compound & system & method & remark & Si 2p core-level shift relative to the same atom in the defect-free structure [eV] \\
\hline
SiO₂/4H-SiC stack with (0001) and (000-1) interfaces & Si atom (bonded to 4 C at 1.84 to 1.89 Å; 1.8 Å from the defect's centre; 1.4 Å into the 4H-SiC from the interface at the C face (000-1) of 4H-SiC) at a C dangling bond (backed by three Si) (charge 0; spin moment 1 μB; 0.9 Å into the 4H-SiC from the interface at the C face (000-1) of 4H-SiC) in a stack & HSE06 ΔSCF & atoms' shifts narrowly missed their lab check; one small model of the interface; the mean of any spin-split line; the frozen core made Si's shifts 12% too large in test molecules & -0.01 \\